DFT results

low-cristobalite SiO₂(101) carrying 4.9 single (Q³) SiOH groups per 100 Å², reaction O-SnMe3* + NH3 → O-SnMe2(NH2)* + CH4 (co-reactant's ligand exchange; following O-H* + SnMe4 → O-SnMe3* + CH4; the grafted Sn is bonded to one O of the surface), 1.63 nm² surface cell by transition-state theory on rev-vdW-DF2//r2SCAN+rVV10 (remark: r2SCAN+rVV10 missed its lab check on barriers; a higher saddle may lie on the way) -> log10 of the rate constant of crossing the barrier in s⁻¹ (from the adsorbed state, 300 °C) -1.6, log10 of the rate constant of crossing the barrier in s⁻¹ (from the adsorbed state, 400 °C) 0.3